First-principles data

## GaN, B-As pair (BGa–AsN), charge +2, C1 symmetry, local vibrational mode: the 7th highest of 8, in a phonon gap
r2SCAN meta-GGA results
remark: its lab check passed, but had no case like this
isotopic shift Δν in the harmonic approximation (¹⁰B relative to ¹¹B at the B atom of the defect): 2.8 cm^-1